First-principles data

compound; symmetry; system; theory; remark; result
15R-ZnS; R3m; C substituting for S (site 4 of 5), 20% C; PBEsol+SOC; doubtful; "net spin moment of the cell 0.390 μB; largest spin moment on one atom 0.115 μB; largest orbital moment on one atom, in size 0.000 μB"
Ta2Mo4RuIr; Pmmm; -; DFT-r2SCAN; -; "density 13.62 g/cm³; mean distance to the nearest neighbour 2.576 Å; lattice constant a 4.995 Å; lattice constant b 4.996 Å; lattice constant c 5.076 Å; mean distance from Ta to its 14 nearest neighbours 2.915 Å"